one Zr atom on a free-standing 1H-TaS2 sheet with an O impurity on one S site of the upper surface, at the highest point of the minimum-energy path through the sheet | rev-vdW-DF2 | minimum Zr–Ta distance: 2.91 Å | deformation energy, E_def, of the 2D sheet: 6.57 eV